Simulation summary

periclase (MgO), H–B defect pair (H_i–B_Mg), charge +1, spin 1/2, about Cs symmetry, nucleus: Mg with 6 O at 2.03 to 2.12 Å and 1 B at 2.52 Å, 2.52 Å from the atom with the most spin, mean of 2 alike by HSE06 (remark: this charge is never the stable one; the isotropic part lacks core polarization) => isotropic HFCC of magnesium-25 -1.72 MHz, ²⁵Mg axial hyperfine parameter b (A∥ = a + 2b) -0.14 MHz